RhPd (P4/mmm) (-3.6% uniaxial strain along [110], other dimensions held) was studied in rVV10, where its density of states within about 0.2 eV of the Fermi energy equals 1.721 states/eV per atom and its avg. Fermi velocity v_F equals 3.609 10⁵ m/s.